Calculated properties

Task: estimate the DFT-PBEsol result for Te_C in 3C-SiC (in the q = +2 charge state).
Answer: distance between Te and its 4 nearest Si neighbours 2.34 Å and Te–Si bond-stretching stiffness for each of the 4 Si atoms closest to Te 14.8 eV/Å²